Calculated properties

Crystal & Symmetry & Functional & Result \\
\hline
Rb3MnCl7 & P4/mbm & r2SCAN+U+rVV10 shifted to the HSE06 gap & refractive index at 589 nm (across c) 2.10; refractive index at 589 nm (along c) 2.31 \\
BaSiP2 & C2/c & r2SCAN+rVV10 shifted to the HSE06 gap & refractive index at 589 nm (nearly perpendicular to the bc plane) 3.19; refractive index at 589 nm (along b) 3.20; refractive index at 589 nm (at 5° from c) 3.23 \\
Er2Cu2O5 & Pna21 & r2SCAN shifted to the HSE06 gap & refractive index at 589 nm (along a) 2.06; refractive index at 589 nm (along b) 1.96; refractive index at 589 nm (along c) 2.04 \\
TcPO5 & C2/c & r2SCAN shifted to the HSE06 gap & refractive index at 589 nm (along b) 3.43; refractive index at 589 nm (at 6° from c) 4.05; refractive index at 589 nm (nearly perpendicular to the bc plane) 5.21 \\
BaGa2Te4 & I422 & r2SCAN+rVV10 shifted to the HSE06 gap & refractive index at 589 nm (across c) 3.07; refractive index at 589 nm (along c) 3.44 \\
BaCeCuSe2S & Cmcm & r2SCAN+rVV10 shifted to the HSE06 gap & refractive index at 589 nm (along a) 2.46; refractive index at 589 nm (along b) 2.38; refractive index at 589 nm (along c) 2.46 \\
MgCrO3 & P-1 & r2SCAN+U shifted to the HSE06 gap & refractive index at 589 nm (at 70° from b) 2.12; refractive index at 589 nm (at 33° from b) 2.49; refractive index at 589 nm (at 26° from a) 2.60 \\
BaAgI3 & C2/m & r2SCAN+rVV10 shifted to the HSE06 gap & refractive index at 589 nm (at 35° from c) 2.11; refractive index at 589 nm (along b) 2.14; refractive index at 589 nm (at 34° from a) 2.17 \\
EuICl & Pnma & r2SCAN+rVV10 shifted to the HSE06 gap & refractive index at 589 nm (along a) 2.05; refractive index at 589 nm (along b) 2.07; refractive index at 589 nm (along c) 2.03 \\
C12H10Dy2O16 & P-1 & r2SCAN+rVV10 shifted to the HSE06 gap & refractive index at 589 nm (at 37° from a) 1.63; refractive index at 589 nm (at 20° from c) 1.79; refractive index at 589 nm (at 43° from b) 1.85 \\
Li2AgThCl8 & P-1 & r2SCAN+rVV10 shifted to the HSE06 gap & refractive index at 589 nm (at 39° from a) 1.83; refractive index at 589 nm (at 33° from b) 2.20; refractive index at 589 nm (at 35° from c) 2.15 \\
Fe2PdBr6Cl2 & P-3 & r2SCAN+U+rVV10 shifted to the HSE06 gap & refractive index at 589 nm (across c) 2.70; refractive index at 589 nm (along c) 2.54 \\
LiCu2F5 & Cmcm & r2SCAN shifted to the HSE06 gap & refractive index at 589 nm (along a) 1.62; refractive index at 589 nm (along b) 1.44; refractive index at 589 nm (along c) 1.53 \\
Ba3Al2MoO8 & P-3m1 & r2SCAN+U shifted to the HSE06 gap & refractive index at 589 nm (across c) 1.95; refractive index at 589 nm (along c) 2.09 \\
Rb2AuSb & Cmcm & r2SCAN+rVV10 shifted to the HSE06 gap & refractive index at 589 nm (along a) 2.87; refractive index at 589 nm (along b) 3.81; refractive index at 589 nm (along c) 3.63 \\
cerium iodosulfide (CeSI) & Pbca & r2SCAN+rVV10 shifted to the HSE06 gap & refractive index at 589 nm (along a) 2.35; refractive index at 589 nm (along b) 2.29; refractive index at 589 nm (along c) 2.37 \\